Computed values

wurtzite GaN (P63mc), Sr on Ga's site, charge +1, spin 1, about Cs symmetry, nucleus: Ga with 4 N at 1.91 to 1.99 Å, 1.99 Å from the atom with the most spin, mean of 2 alike by HSE06 (remark: the isotropic part lacks core polarization) -> gallium-69 contact hyperfine constant -36.4 MHz, axial hyperfine coupling constant b of ⁶⁹Ga (with A∥ = a + 2b) -1.14 MHz
β-Ga2O3 (C2/m), Ca-Sn pair (Ca_{Ga}–Sn_{Ga}), charge +1, spin 1/2, on the Ga site with 6 O at a mean 2.00 Å and the Ga site with 6 O at a mean 2.00 Å, about C1 symmetry, nucleus: Ga with 6 O at 1.93 to 2.06 Å, 2.06 Å from the atom with the most spin by HSE06 (remark: the isotropic part lacks core polarization) -> gallium-69 contact hyperfine constant -45.4 MHz, axial hyperfine coupling constant b of ⁶⁹Ga (with A∥ = a + 2b) -0.56 MHz